compound; symmetry; theory; remark; formation energy referenced to the P-3m1 phases of CV2 and BV2 [meV/atom]
B2CV6; R-3; SCAN; doubtful: it includes the strain energy of another functional's geometry; 5.550